PET-OMat-S (machine-learned potential) run on Ag2AuGa4 (C2/m) (remark: without LO-TO splitting) finished: highest zone-center phonon = 190 cm⁻¹
MACE-MPA-0 (machine-learned potential) run on In5NAs2Sb2 (R3m) (remark: without LO-TO splitting) finished: highest zone-center phonon = 486 cm⁻¹